Computed values

m-ZrO2 (001) slab in vacuum (P21/c, 2 cation layers), O → 2 F substitution, 2 per 27 Å² on each side | r2SCAN+rVV10 (remark: not checked against measurements) | surface stress along the cell's 5.13 Å edge (positive if tensile): -0.08 N/m | surface stress perpendicular to the cell's 5.13 Å edge (positive if tensile): -0.51 N/m | magnitude of the shear surface stress along the cell's 5.13 Å edge: 1.17 N/m